Calculated properties

formula & space group & lab value & theory & result \\
\hline
ClO2 & Pbca, no. 61 & - & r²SCAN+rVV10 & formation energy from the elements 0.08 eV atom⁻¹ \\
TaRuAu & I4mm, no. 107 & - & r2SCAN meta-GGA & reflection dip wavelength λ_dip 740 nm; reflectance at the dip minimum 48 % \\
AgIrF6 & I-4m2, no. 119 & - & HSE06 hybrid DFT & theoretical band gap 2.00 eV \\
ZrPd6Zn5 & Cmmm, no. 65 & - & r2SCAN meta-GGA & EFG tensor eigenvalue Vzz for Zr -3.71 ×10²¹ V/m²; EFG asymmetry parameter η at the Zr site 0.82; absolute value of the nuclear quadrupole coupling constant of zirconium 15.8 MHz; maximum zirconium nuclear quadrupole resonance (NQR) frequency 4.30 MHz \\
AgIn3As2Te2 & P-4m2, no. 115 & - & r²SCAN+rVV10 & CIE L* 67; CIELAB a* -2; b* 3; chroma (C*ab) 3 \\
Sr3CoIrO6 & C2/c & - & r²SCAN+U & absolute value of the spin moment μS at the Co site (SOC included) 2.60 μ_B; absolute value of the spin moment μS at the Ir site (SOC included) 0.40 μ_B; total ms (with SOC) 3.86 μB per formula unit \\
BaTiRuP2 & I-4m2, no. 119 & - & r2SCAN meta-GGA & absolute value of the nuclear quadrupole coupling constant of titanium 27.2 MHz; maximum titanium nuclear quadrupole resonance (NQR) frequency 5.82 MHz; EFG tensor eigenvalue Vzz for Ru 1.60 ×10²¹ V/m²; EFG asymmetry parameter η at the Ru site 0.00; absolute value of the nuclear quadrupole coupling constant of ruthenium 17.8 MHz; maximum ruthenium nuclear quadrupole resonance (NQR) frequency 5.34 MHz \\
GeO2 & I-4m2, no. 119 & GeO2 (amorphous): optical gap = 5.63 eV & r2SCAN meta-GGA & r2SCAN band gap without spin-orbit coupling 4.51 eV \\